{"compound": "CdSeS", "space_group": "P213", "method": "G0W0 from r2SCAN (with r2SCAN's spin-orbit coupling added)", "computed smallest direct gap from G0W0 with spin-orbit coupling [eV]": 2.20, "computed ΔE_g (direct minus fundamental, SOC-corrected G0W0) [eV]": 0.23}